Simulation summary

formula & space group & functional & remark & magnetic moment [μB per atom] \\
\hline
Hg2AuInTe4 & I-42m & r²SCAN+rVV10 & - & 0.00 \\
NiMn5Si6 & No. 11 & DFT (r2SCAN) & - & 0.00 \\
beryllium telluride & No. 136 & r²SCAN+rVV10 & - & 0.00 \\
Rb2FrAs & No. 63 & DFT (r2SCAN) & - & 0.00 \\
Co3Mn2Ge & No. 166 & DFT (r2SCAN) & - & 2.14 \\
VRuAlO5 & No. 9 & r²SCAN+U & - & 0.00 \\
MoCu2O5 & No. 88 & DFT (r2SCAN) & - & 0.00 \\
Os2Sc2SrBa3O12 & No. 224 & DFT (r2SCAN) & - & 0.00 \\
CrAl4Cu8GeO14 & No. 8 & DFT (r2SCAN) & - & 0.00 \\
Bi2CdAu2Cs2 & No. 72 & DFT (r2SCAN) & - & 0.00 \\
Sn3In2RuNb & No. 64 & DFT (r2SCAN) & - & 0.00 \\
Nb2TaN5 & No. 63 & r²SCANh & - & 0.00 \\
SrScRhS4 & R3m & DFT (r2SCAN) & - & 0.00 \\
HfNa2S3 & No. 12 & hybrid DFT (HSE06) & - & 0.00 \\
niobium sesquioxide & No. 148 & DFT (r2SCAN) & - & 0.00 \\
Al3CuTe5 & No. 1 & BEEF-vdW & - & 0.00 \\
CuCoO(AsO4) & Pnnm & r²SCAN+U+rVV10 & - & 0.00 \\
Bi2TeSe5 & No. 139 & r²SCAN+rVV10 & - & 0.00 \\
Sn3Si & I-42d & DFT (r2SCAN) & - & 0.00 \\
AlPO4 & F222 & DFT (r2SCAN) & - & 0.00 \\
Na4NbO5 & P-1 & DFT (r2SCAN) & the magnetic order is undecided & 0.10 \\
KCsSe & No. 62 & DFT (r2SCAN) & - & 0.00 \\
V2ZrO5 & No. 9 & r²SCAN+U & the magnetic order is undecided & 0.20 \\
AlSc4N5 & No. 36 & DFT (r2SCAN) & - & 0.00 \\